## threefold-coordinated Si with two O and one Si neighbours and an unpaired dangling bond, near the SiO2/Si(110) interface, 1.4 Å into the amorphous SiO2 from interface 1, total charge 0, reaction: Si• + NH3 → Si-NH2 + H
r2SCAN+rVV10 + transition-state theory with a kT/h prefactor results
remark: one path at one site in one model; the released atom ends up bonded, not free; an end point may not be fully relaxed; more than one step, with one saddle converged; not checked against measurements
log10 of the ZPE-corrected forward rate constant in s⁻¹ at 125 °C: 10.8
log10 of the ZPE-corrected forward rate constant in s⁻¹ at 400 °C: 11.9